First-principles data

Task: estimate the r2SCAN+rVV10 result for a neutral W antisite on the Se site (site 1 of 7) in monoclinic TaW3SSe7 (Cm) (24-atom cell).
Answer: mean radial displacement of the defect's first coordination shell (positive outward) -0.193 angstrom and largest host-atom relaxation distance 0.268 angstrom

Task: estimate the rVV10 result for a two-dimensional (2D) nanosheet of monoclinic titanium disulphide (C2/m) (4 layers).
Answer: workfunction 5.98 eV

Task: estimate the r2SCAN meta-GGA result for a (11-20)-oriented trigonal CoNiCu6 surface (P3m1) (6.2 Å film).
Answer: surface energy γ 1.97 J m-2

Task: estimate the PBEsol+DMFT result for tetragonal CuMn4GaSe8 (I-4m2).
Answer: largest persistent d-electron local moment in the paramagnet 3.941 μB and largest instantaneous d-shell magnetic moment 4.064 μB

Q: What does r2SCAN meta-GGA give for Si at the Ge position in tetragonal Sc2CoAl4Ge2 (I4/mmm) (1 in 8)?
A: The ΔE_sub is 0.18 eV.

Task: estimate the HSE06 hybrid DFT result for the (100) surface of LaAg2Sn2 (I4/mmm) (4.5 Å film).
Answer: workfunction 4.06 eV

Q: What does vdW-DF2 give for a neutral Hf vacancy (next to 6 C) in monoclinic Hf6ZrC3N4 (C2/m) (42-atom cell, from the pure elements) (remark: doubtful: it includes the strain energy of another functional's geometry)?
A: The E_f is 6.60 eV.

Q: What does HSE06 hybrid DFT give for a (11-20)-oriented rhombohedral Sr2YSbO6 surface (R-3) (5.9 Å film)?
A: The calculated minimum direct band gap is 3.967 eV.